DFT results

crystal, symmetry, system, theory, remark, result
Sr2Pt4SnBi3, P-4m2, -, r2SCAN+rVV10, -, intensity reflection coefficient at 450 nm 40 %; intensity reflection coefficient at 550 nm 55 %; intensity reflection coefficient at 633 nm 57 %; intensity reflection coefficient at 650 nm 56 %
Mg3Si6As8, P4332, -, DFT-r2SCAN, -, mean atomic volume 23.3 A^3/atom
Am3SbO3, C2/m, -, DFT-r2SCAN, -, saturation magnetic polarisation J_s 1.51 T; spin polarization at the Fermi level 91 %
Sr2PdAu3Ge4, P-4m2, -, DFT-r2SCAN, -, Pd quadrupolar coupling magnitude 43.0 MHz; highest-frequency Pd NQR line 12.9 MHz
Hf10RuSb5, I422, 121Sb Mössbauer effect, DFT-r2SCAN, -, average Mössbauer isomer shift (IS) referenced to InSb 2.55 mm/s
C13H13BrO4S, P-1, -, r2SCAN+rVV10, -, DOS effective mass m_d* of the conduction band 4.6 m_e; N_C (300 K) 2.5e+20 cm^-3; splitting between the lowest and second-lowest conduction bands 0.09 eV; m_h* 3.9 m_e; hole DOS effective mass 4.2 m_e; hole effective density of states (Nv) at 300 K 2.2e+20 cm^-3
Au2ZnGa8, C2/m, -, DFT-r2SCAN, -, "hyperbolic spectral bandwidth Δ(ħω) 0.00 eV; mean ε2 over 800–2500 nm (interband only, no Drude term) 69"
MnRh4Zn5, C2/m, -, DFT-r2SCAN, "metallic, and in good metals electrons carry most of the heat", K/G 2.61; v_l 5.13 km s⁻¹; shear wave velocity 2.59 km s⁻¹; average speed of sound 2.90 km s⁻¹; Debye temperature 363 K; κ_min 1.0 W/(m·K)
Sn2SiSe4, Cm, -, r2SCAN+rVV10, -, theoretical band-gap energy 0.53 eV
RbHgPd2F8, P-1, -, DFT-r2SCAN, -, DOS effective mass m_d* of the conduction band 8.0 m_e; N_C (300 K) 5.6e+20 cm^-3; energy separation to the next conduction band of the same spin 1.54 eV; ΔE from CBM to opposite-spin CBM 1.44 eV; m_h* 6.6 m_e; hole DOS effective mass 5.0 m_e
KNaGa2I4, P2/m, -, r2SCAN+rVV10, -, Ga–I nearest-neighbor distance 3.25 Å; Na–I nearest-neighbor distance 3.28 Å; K–I nearest-neighbor distance 3.40 Å
C9H10N3O9Sm, P-1, -, r2SCAN+rVV10, -, avg. Bader charge (Sm) 2.34 e; avg. Bader charge (C) 0.68 e; avg. Bader charge (O) -1.28 e; avg. Bader charge (N) -0.53 e; avg. Bader charge (H) 0.47 e